Task: estimate the DFT (PBE) result for In4N3Cl3 in Cm (-0.5% biaxial strain in the (001) plane).
Answer: volume per atom 22.2 Å^3/atom